{"compound": "2H-MoTe2", "space_group": "P63/mmc", "system": "Br on Te's site, with the pure elements as reservoirs", "method": "r2SCAN+rVV10 with HSE06 band edges", "remark": "not checked against measurements", "formation energy with the Fermi level at midgap [eV]": 0.26, "preferred defect charge q with the electron chemical potential at mid-gap [e]": 1}
{"compound": "a-GaZnO (Ga:Zn = 1:1)", "system": "Zn atom (bonded to 4 O; 2.66 Å from the defect) at interstitial H (charge -1; as a hydroxyl; nearest metals Ga at 2.3 Å, Zn at 2.4 Å, Zn at 2.6 Å, Zn at 2.7 Å and Zn at 2.9 Å)", "method": "HSE06 on r2SCAN geometries", "remark": "such values missed their lab check; a learned potential made the glass; metals trap two of the electrons", "⁶⁷Zn NMR quadrupolar coupling parameter C_Q [MHz]": 31.5}
{"compound": "beta-silicon nitride", "space_group": "P6_3/m", "system": "defect pair of a N monovacancy and a C substitutional on N, on the N site with 3 Si neighbours at a mean 1.74 Å and the N site with 3 Si neighbours at a mean 1.74 Å, net spin 0 μB at charge -2 and 1 μB at charge -3", "method": "DFT (r2SCAN)", "remark": "the pair isn't bound at some charges; such energies were too low in their lab check", "E_abs for electron photoemission to the conduction band from q = -3 (vertical) [eV]": 1.00, "photon energy of vertical emission on hole capture at charge -3, if radiative [eV]": 3.99}
{"compound": "CoSi2", "space_group": "Fm-3m", "system": "added B atom, having taken the site of one Co, which it pushed off", "method": "RPBE + defect scattering theory", "remark": "not checked against measurements; less reliable, as a host atom has left its site; probably only metastable against splitting into two defects", "specific residual resistivity (dilute limit) [μΩ cm per at.%]": 17.8}
{"compound": "the reaction CH2CCH* → CHCCH* + H* on Rh(100)", "method": "harmonic transition-state theory on r2SCAN+rVV10//rev-vdW-DF2", "remark": "the same calculation in rev-vdW-DF2 missed its lab check on barriers", "lg(k_fwd/s⁻¹) at 200 °C": 6.4, "lg(k_fwd/s⁻¹) at 300 °C": 7.6, "lg(k_fwd/s⁻¹) at 400 °C": 8.5, "log10 of the reverse rate constant in s⁻¹ at 300 °C, per site at unit coverages": 7.0}
{"compound": "gaseous SnMe3(NiPr2)", "system": "name: (diisopropylamido)trimethyltin", "method": "PBE0-D3(BJ)//ωB97X-D3(BJ)", "remark": "not checked against measurements", "IE_v [eV]": 6.99, "first adiabatic ionization energy [eV]": 6.57}
{"compound": "silicon carbide", "space_group": "P6_3mc", "system": "Fe on Si's site at the Si core of the basal 30° Shockley partial, 4H polytype, Burgers vector 1/3⟨1-100⟩, line along ⟨11-20⟩, glide plane (0001), core structure: glide set, with its core atoms paired along the line, one defect per 12.3 Å of line", "method": "dielectric-dependent r2SCAN hybrid on r2SCAN geometries", "remark": "the same calculation in r2SCAN missed its lab check in Si", "defect–dislocation binding energy at midgap EF, q = 0 at the core and q = -1 in the bulk, positive for attraction [eV]": 0.98}
{"compound": "transition state of the gas-phase protolysis Pt(CH3)3Cp + CH3SH → Pt(CH3S)(CH3)2Cp + CH4", "system": "singlet path", "method": "ωB97X-D3(BJ)", "length of the forming H–C bond [Å]": 1.47, "H–C Mayer bond order (forming bond)": 0.34}